DFT results

Calculations on the (100) surface plane of intermetallic MnCo in No. 51 (11.6 Å film) with DFT (LDA) yield a density of states within about 0.2 eV of the Fermi level of 1.289 states/eV per atom. Calculations on the (110) surface plane of hafnium copper carbide (Hf₃CuC) in No. 63 (12.6 Å film) with DFT-PBEsol yield a density of states within about 0.2 eV of the Fermi level of 0.635 states/eV per atom.